When a gold interstitial in alpha-Al2O3 (spin magnetic moments of 1 and 0 μB in charge states +2 and +1, respectively) is calculated with HSE (remark: the same atoms are lower as another defect; it has rearranged away from the named sites; from an extrapolated curve; such barriers missed their lab check, and real ones can be far lower), the classical barrier for hole capture at charge state +1 (configuration-coordinate diagram) is 0.76 eV.

When Ga on As's site in CuAu-I ordered InGaAs2 (space group P-4m2) (net spin 0 μB at charge 0 and 1 μB at charge -1) is calculated with DD-r2SCAN (remark: such barriers missed their lab check, and real ones can be far lower), the classical electron trapping barrier from configuration-coordinate potential energy curves, defect charge 0 before capture is 0.01 eV, the activation barrier for capture of an electron at charge 0, Marcus model is 0.01 eV and the Marcus barrier for hole capture in charge state -1 is 0.13 eV.

We ran HSE on a substitutional mercury impurity in α-Ge (spin magnetic moments of 2 and 1 μB in charge states 0 and -1, respectively) (remark: the spin is unsure; less sure for a partly filled level; depends on the cell's size; a real capture probably passes through an excited state; from an extrapolated curve; such barriers missed their lab check, and real ones can be far lower) and found that its classical electron trapping barrier from configuration-coordinate potential energy curves, defect charge 0 before capture is 1.56 eV and its classical barrier for hole capture at charge state -1 (configuration-coordinate diagram) is 0.16 eV.

We ran DD-r2SCAN on an antimony substitutional on gallium in wurtzite GaN (spin magnetic moments of 1 and 0 μB in charge states +1 and 0, respectively) (remark: one vibration describes it poorly; such barriers missed their lab check, and real ones can be far lower) and found that its classical electron trapping barrier from configuration-coordinate potential energy curves, defect charge +1 before capture is 0.00 eV, its activation barrier for capture of an electron at charge +1, Marcus model is 0.03 eV and its Marcus barrier for hole capture in charge state 0 is 0.84 eV.

We ran HISS on N on O's site in monoclinic HfO2 (space group P21/c) (on the O site with 3 Hf neighbours at a mean 2.08 Å, net spin 1 μB at charge +2 and 0 μB at charge +1, in a metastable form at charge +2) (remark: one charge is never the lowest (negative U); the host also self-traps holes; such barriers missed their lab check, and real ones can be far lower) and found that its classical barrier for hole capture at charge state +1 (configuration-coordinate diagram) is 0.09 eV and its Marcus barrier for hole capture in charge state +1 is 0.08 eV.

When the complex formed by a boron substitutional on silicon and a hydrogen interstitial in β-Si3N4 (space group P63/m) (total spin moment of 0 μB in the 0 charge state and 1 μB in the -1 charge state, with a metastable structure in the 0 charge state) is calculated with HSE (remark: a lower electronic state was found; one charge is never the lowest (negative U); the carrier changes its orbital on the way; one vibration describes it poorly; such barriers missed their lab check, and real ones can be far lower), the classical barrier for hole capture at charge state -1 (configuration-coordinate diagram) is 0.00 eV.

We ran HSE on a mercury substitutional on silicon in 4H-SiC (Si(h) site, total magnetization 1 μ_B (q = -1) and 0 μ_B (q = -2)) (remark: such barriers missed their lab check, and real ones can be far lower) and found that its classical electron trapping barrier from configuration-coordinate potential energy curves, defect charge -1 before capture is 1.23 eV, its activation barrier for capture of an electron at charge -1, Marcus model is 1.47 eV and its Marcus barrier for hole capture in charge state -2 is 1.36 eV.

We ran HSE on the complex formed by a substitutional sulfur impurity and a substitutional tin impurity in Si-I (spin magnetic moments of 0 and 1 μB in charge states +2 and +1, respectively) (remark: such barriers missed their lab check, and real ones can be far lower) and found that its classical barrier for hole capture at charge state +1 (configuration-coordinate diagram) is 2.04 eV.

We ran DD-r2SCAN on P on O's site in InGaZnO4 (space group P2/m) (with its cations ordered, on the O site with 2 Ga + 2 Zn neighbours at a mean 2.03 Å, net spin 1 μB at charge 0 and 0 μB at charge -1, in a metastable form at charge -1) (remark: one charge is never the lowest (negative U); such barriers missed their lab check, and real ones can be far lower) and found that its classical electron trapping barrier from configuration-coordinate potential energy curves, defect charge 0 before capture is 0.00 eV, its activation barrier for capture of an electron at charge 0, Marcus model is 0.00 eV, its classical barrier for hole capture at charge state -1 (configuration-coordinate diagram) is 1.69 eV and its Marcus barrier for hole capture in charge state -1 is 1.02 eV.

We ran r²SCAN on a platinum substitutional on hafnium in ordered Hf0.5Zr0.5O2 (space group Pc) (total spin moment of 1 μB in the -1 charge state and 0 μB in the -2 charge state, with a metastable structure in the -2 charge state) (remark: such barriers missed their lab check, and real ones can be far lower) and found that its classical electron trapping barrier from configuration-coordinate potential energy curves, defect charge -1 before capture is 0.14 eV and its activation barrier for capture of an electron at charge -1, Marcus model is 0.12 eV.

We ran r²SCAN on the complex formed by a boron substitutional on silicon and an oxygen monovacancy in alpha-quartz SiO2 (space group P3221) (total spin moment of 0 μB in the +1 charge state and 1 μB in the 0 charge state, with a metastable structure in the 0 charge state) (remark: one vibration describes it poorly; such barriers missed their lab check, and real ones can be far lower) and found that its classical barrier for hole capture at charge state 0 (configuration-coordinate diagram) is 0.67 eV.

When an oxygen monovacancy in β-Ga2O3 (space group C2/m) (O sublattice position coordinated by 3 Ga atoms, mean separation 1.91 Å, total spin magnetization 1 μB (charge state +1), 0 μB (charge state 0), metastable state of the 0 defect) is calculated with HSE (remark: one charge is never the lowest (negative U); from an extrapolated curve; such barriers missed their lab check, and real ones can be far lower), the classical electron trapping barrier from configuration-coordinate potential energy curves, defect charge +1 before capture is 0.02 eV.

We ran HSE on an oxygen monovacancy in sinoite (Si2N2O) (spin magnetic moments of 0 and 1 μB in charge states 0 and -1, respectively) (remark: such barriers missed their lab check, and real ones can be far lower) and found that its classical electron trapping barrier from configuration-coordinate potential energy curves, defect charge 0 before capture is 0.00 eV and its activation barrier for capture of an electron at charge 0, Marcus model is 0.00 eV.

We ran DD-r2SCAN on an iron substitutional on silicon in zinc-blende Si0.5Ge0.5 (ordered alloy, total magnetic moment 5 μB for q = -1 and 4 μB for q = -2) (remark: such barriers missed their lab check, and real ones can be far lower) and found that its classical electron trapping barrier from configuration-coordinate potential energy curves, defect charge -1 before capture is 0.01 eV and its activation barrier for capture of an electron at charge -1, Marcus model is 0.01 eV.

We ran DD-r2SCAN on P on Si's site in HfSiO4 (space group I41/amd) (net spin 1 μB at charge -4 and 0 μB at charge -5) (remark: it has rearranged away from the named sites; one charge is never the lowest (negative U); an unsure charge correction; one vibration describes it poorly; such barriers missed their lab check, and real ones can be far lower) and found that its classical electron trapping barrier from configuration-coordinate potential energy curves, defect charge -4 before capture is 0.32 eV and its activation barrier for capture of an electron at charge -4, Marcus model is 0.08 eV.